Q: What does AM05 give for a Hg-on-In substitution (Hg_In) (site 1 of 2) in In2AlP3 [C222_1] (site fraction 1/8) (remark: doubtful: it includes the strain energy of another functional's geometry)?
A: The substitutional energy is 1.44 eV.